First-principles data

Rb3SbS3 (P213) by r2SCAN+rVV10 and r2SCAN (remark: signs depend on the cell's orientation) => piezoelectric stress coefficient (e14) 0.04 C/m²
Tl3AsS3 (R3m) by r2SCAN+rVV10 and r2SCAN (remark: signs depend on the cell's orientation) => piezoelectric stress coefficient (e15) 0.30 C/m², piezoelectric stress coefficient (e22) -0.12 C/m², piezoelectric stress coefficient (e31) 0.19 C/m², piezoelectric stress coefficient (e33) 0.69 C/m²
Bi12MnO20 (C2) by r2SCAN+U and PBEsol+U (remark: signs depend on the cell's orientation) => piezoelectric stress coefficient (e34) 1.08 C/m², piezoelectric stress coefficient (e36) 0.05 C/m²
BaNbO2N (P4mm) by r2SCAN meta-GGA (remark: signs depend on the cell's orientation) => piezoelectric stress coefficient (e15) -2.15 C/m², piezoelectric stress coefficient (e31) -0.43 C/m², piezoelectric stress coefficient (e33) -2.77 C/m²
Ag2SnTeS2 (Imm2) by r2SCAN+rVV10 and r2SCAN (remark: signs depend on the cell's orientation) => piezoelectric stress coefficient (e15) -0.15 C/m², piezoelectric stress coefficient (e24) 0.28 C/m², piezoelectric stress coefficient (e31) -0.21 C/m², piezoelectric stress coefficient (e32) 0.37 C/m², piezoelectric stress coefficient (e33) 0.16 C/m²
ZnTiAs2O6 (Cm) by r2SCAN meta-GGA (remark: signs depend on the cell's orientation) => piezoelectric stress coefficient (e31) -0.69 C/m², piezoelectric stress coefficient (e32) -0.68 C/m², piezoelectric stress coefficient (e33) -0.58 C/m², piezoelectric stress coefficient (e35) -0.09 C/m²
MgCdSi2As4 (I-4) by r2SCAN meta-GGA (remark: signs depend on the cell's orientation) => piezoelectric stress coefficient (e14) 0.11 C/m², piezoelectric stress coefficient (e15) 0.03 C/m², piezoelectric stress coefficient (e31) 0.06 C/m², piezoelectric stress coefficient (e36) 0.04 C/m²
NiCoV4O12 (P1) by r2SCAN+U and HSE06 (remark: signs depend on the cell's orientation) => piezoelectric stress coefficient (e21) -0.04 C/m², piezoelectric stress coefficient (e22) -0.01 C/m², piezoelectric stress coefficient (e23) -0.04 C/m², piezoelectric stress coefficient (e24) 0.01 C/m², piezoelectric stress coefficient (e25) -0.05 C/m², piezoelectric stress coefficient (e26) -0.01 C/m²
ZnBeGe2N4 (I-4) by r2SCAN meta-GGA (remark: signs depend on the cell's orientation) => piezoelectric stress coefficient (e14) -0.10 C/m², piezoelectric stress coefficient (e15) 0.11 C/m², piezoelectric stress coefficient (e31) 0.07 C/m², piezoelectric stress coefficient (e36) -0.18 C/m²
In3GaN4 (Cm) by r2SCAN meta-GGA (remark: signs depend on the cell's orientation) => piezoelectric stress coefficient (e31) 0.55 C/m², piezoelectric stress coefficient (e32) 0.05 C/m², piezoelectric stress coefficient (e33) -0.52 C/m², piezoelectric stress coefficient (e35) 0.19 C/m²
LaYV2O8 (I-4m2) by r2SCAN meta-GGA (remark: signs depend on the cell's orientation) => piezoelectric stress coefficient (e15) 0.07 C/m², piezoelectric stress coefficient (e31) -0.08 C/m²
Li3Nb4O12 (P1) by r2SCAN and HSE06 (remark: signs depend on the cell's orientation) => piezoelectric stress coefficient (e11) -1.09 C/m², piezoelectric stress coefficient (e12) 0.50 C/m², piezoelectric stress coefficient (e13) -0.28 C/m², piezoelectric stress coefficient (e14) -0.85 C/m², piezoelectric stress coefficient (e15) -2.56 C/m², piezoelectric stress coefficient (e16) -2.20 C/m²